Computed values

Cleavage through a sheet of interstitial F in the (111) plane of Cu (Fm-3m) (4.52 F per nm² or 1 per 4 primitive cells of the plane, neutral cell, cut between atomic planes 2.06 Å apart) was studied in r2SCAN meta-GGA (remark: not checked against measurements), where its relaxed ΔW_sep per F atom (bulk-to-surface E_seg, negative if embrittling) equals -3.20 eV, its change in relaxed work of separation ΔW_sep/W_sep,0 relative to the pure crystal equals -73.8 % and its relaxed work of separation W_sep (both surfaces combined) equals 0.825 J/m2.